formula & symmetry & system & theory & specific surface energy [J m⁻²] \\
\hline
Pb4 S1 Se4 Sn1(100) surface & I4/m, No. 87 & d_slab = 19.1 Å & PBEsol & 0.37 \\